DFT results

ordered PbS0.625Se0.125Te0.25 in P2/m, No. 10, +3% uniaxial strain along [001]
functional: SOGGA11
energy relative to the unstrained cell: 2.938 meV/atom
uniaxial stress, positive in tension: 1.240 GPa

Pb4Ge3Sn in Cmm2, +3% biaxial strain in the (100) plane, other dimensions held
functional: PET-OMat-S (machine-learned potential)
remark: doubtful: it relaxed to a cell whose proportions differ from the given one's by over 8%
energy relative to the unstrained cell: 13.96 meV/atom
mean in-plane stress, positive in tension: 1.986 GPa